Calculated properties

compound  space group  case  theory  remark  result
ZnO  P3m1  Ag substituting for Zn, 1 in 18  DFT-PBEsol  -  net spin magnetic moment per cell 0.974 μB; maximum atom-resolved spin moment 0.253 μB
CdLaCsTe$_{3}$  Cmcm  neutral La vacancy defect (Vac$_\text{La}$), supercell of 36 atoms  WC  -  net spin magnetic moment per cell 1 μB; maximum atom-resolved spin moment 0.219 μB
hexagonal GaYO$_{3}$  P6$_{3}$cm  Ga-site Se (Se$_\text{Ga}$), 1 in every 6 substituted  vdW-DF-cx  -  net spin magnetic moment per cell 1 μB
AlInSc$_{2}$N$_{4}$  R3m  N-site C (C$_\text{N}$) (next to 3 Al and 3 In), 1 in every 16 substituted  TASK  doubtful  net spin magnetic moment per cell 0.949 μB
Bi$_{2}$SrO$_{6}$  P$\bar{3}$1m  Bi-site Ru (Ru$_\text{Bi}$), 25% Ru doping  DFT-r2SCAN  -  net spin magnetic moment per cell 3 μB; maximum atom-resolved spin moment 1.701 μB
W$_{2}$InLiO$_{8}$  C2/c  O-site Cl (Cl$_\text{O}$) (site 4 of 4), 1 in every 32 substituted  vdW-DF-C09  -  net spin magnetic moment per cell 1 μB; maximum atom-resolved spin moment 0.518 μB
TaTlFr$_{2}$O$_{4}$  Imm2  neutral Tl vacancy defect (Vac$_\text{Tl}$), supercell of 32 atoms  DFT-PBEsol  doubtful: the cell isn't fully relaxed  net spin magnetic moment per cell 1 μB; maximum atom-resolved spin moment 0.163 μB
HgCd$_{6}$S$_{4}$Se$_{3}$  R3m  neutral antisite Hg on the S sublattice (Hg$_\text{S}$) (site 1 of 4), supercell of 42 atoms  DFT (LDA)  doubtful  net spin magnetic moment per cell 0.000 μB
LaNiO6At  P312  neutral H interstitial, 27-atom cell  DFT-PBEsol  -  net spin magnetic moment per cell 0.992 μB; maximum atom-resolved spin moment 0.356 μB
Ni$_{2}$SrTeO$_{6}$  R3  neutral Te vacancy defect (Vac$_\text{Te}$), supercell of 40 atoms  DFT-r2SCAN  doubtful: a label or description may not fit the structure that was computed  net spin magnetic moment per cell 2 μB; maximum atom-resolved spin moment 1.691 μB
anorpiment (As$_{2}$S$_{3}$)  P$\bar{1}$  As-site Pb (Pb$_\text{As}$) (site 1 of 4), 1 in every 16 substituted  HSE06+D3(BJ)  doubtful  net spin magnetic moment per cell 1 μB
TaLaBa$_{2}$O$_{6}$  R$\bar{3}$  O-site P (P$_\text{O}$), 1 in every 18 substituted  rMS-RPBEl  -  net spin magnetic moment per cell 1 μB; maximum atom-resolved spin moment 0.322 μB
AlGa$_{2}$AsSb$_{2}$  P2  Sb-site Sn (Sn$_\text{Sb}$) (site 3 of 3), 1 in every 8 substituted  DFT (LDA)  doubtful  net spin magnetic moment per cell 0.215 μB; maximum atom-resolved spin moment 0.043 μB
kyanite (Al$_{2}$SiO$_{5}$)  -  Al-site Ru (Ru$_\text{Al}$) (site 1 of 4), 1 in every 8 substituted  LAK  -  net spin magnetic moment per cell 1 μB; maximum atom-resolved spin moment 0.836 μB
PdMnO$_{4}$  P2$_{1}$/c  Pd-site Cu (Cu$_\text{Pd}$), 1 in every 6 substituted  DFT-PBEsol  doubtful: it relaxed to a cell whose proportions differ from the given one's by over 8%  net spin magnetic moment per cell 1.595 μB; maximum atom-resolved spin moment 2.205 μB
NbHf$_{2}$ScO$_{8}$  I$\bar{4}$  neutral antisite Sc on the Hf sublattice (Sc$_\text{Hf}$) (8-fold site), supercell of 24 atoms  r²SCAN+D3(BJ)-ATM  -  net spin magnetic moment per cell 1 μB; maximum atom-resolved spin moment 0.102 μB
AlCo$_{3}$Mn$_{5}$Nb$_{3}$  P3m1  neutral antisite Nb on the Mn sublattice (Nb$_\text{Mn}$) (next to 3 Co, 3 Mn and 6 Nb), supercell of 36 atoms  DFT-PBEsol  doubtful  net spin magnetic moment per cell 2.354 μB
Zn$_{2}$Hg$_{2}$Se$_{3}$Te  P$\bar{4}$m2  Zn-site Fe (Fe$_\text{Zn}$), 1 in every 8 substituted  DFT-PBEsol  -  net spin magnetic moment per cell 4.074 μB; maximum atom-resolved spin moment 3.224 μB
Ga$_{8}$TeSe$_{5}$S$_{2}$  P1  neutral antisite Te on the Ga sublattice (Te$_\text{Ga}$) (site 6 of 8), supercell of 32 atoms  rVV10  doubtful  net spin magnetic moment per cell 0.335 μB; maximum atom-resolved spin moment 0.099 μB
VBa$_{3}$O$_{5}$  I4/mcm  Ba-site La (La$_\text{Ba}$) (10-fold site), 1 in every 12 substituted  SCAN+rVV10  -  net spin magnetic moment per cell 5 μB; maximum atom-resolved spin moment 1.135 μB
CrHfCN  Cm  neutral N vacancy, 32-atom cell  DFT-PBEsol  doubtful: the moment doesn't fit the electron count, so bands are partly filled on this k-mesh  net spin magnetic moment per cell 1.101 μB; maximum atom-resolved spin moment 1.823 μB
Nb$_{4}$Ta$_{3}$N$_{7}$  P3m1  Ta-site Bi (Bi$_\text{Ta}$) (site 3 of 3), 16.7% Bi doping  DFT-r2SCAN  doubtful  net spin magnetic moment per cell 0.141 μB; maximum atom-resolved spin moment 0.025 μB
PdSe$_{2}$O$_{5}$  C2/c  Se-site In (In$_\text{Se}$), 1 in every 8 substituted  r²SCAN+rVV10  -  net spin magnetic moment per cell 1 μB; maximum atom-resolved spin moment 0.389 μB
AgLiSO$_{4}$  I$\bar{4}$  Ag-site Hg (Hg$_\text{Ag}$), 1 in every 5 substituted  TASK  -  net spin magnetic moment per cell 0.996 μB; maximum atom-resolved spin moment 0.511 μB